Q: What does r2SCAN give for CuBr2 (space group Pa-3)?
A: The DOS near E_F (about ±0.4 eV) is 0.688 states/eV per atom and the spin polarization near the Fermi level is -46.16 %.

Task: estimate the PBEsol result for Fe₂PtNi₃ (space group R3̄m, no. 166).
Answer: DOS near E_F (about ±0.4 eV) 1.050 states/eV per atom, spin polarization near the Fermi level -38.08 % and maximum site-projected spin moment 2.710 μ_B

Task: estimate the r2SCAN result for NiPd₇B₄ (space group Cm, no. 8) (-2.4% uniaxial strain along [001]).
Answer: DOS near E_F (about ±0.4 eV) 0.276 states/eV per atom, strain energy per atom 4.801 meV/atom and uniaxial tensile stress (negative in compression) -5.256 GPa

Task: estimate the r2SCAN result for Ti₂NbCu₁₂ (space group I4/m, no. 87) (at 10 GPa).
Answer: DOS near E_F (about ±0.4 eV) 0.509 states/eV per atom

Task: estimate the r²SCAN+D3(BJ) result for Nb₂SSeTe₂ (space group P3m1, no. 156) (P3m1 order with 8% unlike pairs).
Answer: DOS near E_F (about ±0.4 eV) 0.674 states/eV per atom

Q: What does r²SCAN+D3(BJ) give for Ti₃VC₂P₂ (space group P3̄m1, no. 164) (+3.6% uniaxial strain along [0001], other dimensions held)?
A: The DOS near E_F (about ±0.4 eV) is 0.447 states/eV per atom, the strain energy per atom is 18.71 meV/atom and the uniaxial tensile stress (negative in compression) is 13.28 GPa.

Q: What does SCAN give for V9Nb2 (space group C2/m) (at 6 GPa)?
A: The DOS near E_F (about ±0.4 eV) is 1.503 states/eV per atom.

Q: What does TM give for MgFePdPt (space group Pmm2, no. 25)?
A: The DOS near E_F (about ±0.4 eV) is 0.575 states/eV per atom, the spin polarization near the Fermi level is -55.85 % and the maximum site-projected spin moment is 3.148 μ_B.

Q: What does LDA give for Ti7Mo6 (space group R-3m)?
A: The DOS near E_F (about ±0.4 eV) is 1.109 states/eV per atom.

Q: What does PBEsol give for BeCu₂SiTeSe₃ (space group Pm, no. 6)?
A: The DOS near E_F (about ±0.4 eV) is 0.290 states/eV per atom and the relative energy taking the P1 atomic ordering with 67% unlike-species pairs as zero is 102.4 meV/atom.

Task: estimate the LDA result for NiSb₄Te₇ (space group P3̄m1, no. 164) (at 8 GPa) (remark: doubtful: the average over energy may be far from the value at the Fermi level itself, and can even change the other way).
Answer: DOS near E_F (about ±0.4 eV) 0.450 states/eV per atom

Task: estimate the r2SCAN result for FeRh₂Ge (space group I4/mmm, no. 139) (spins parallel).
Answer: DOS near E_F (about ±0.4 eV) 0.445 states/eV per atom, spin polarization near the Fermi level -38.93 % and maximum site-projected spin moment 3.303 μ_B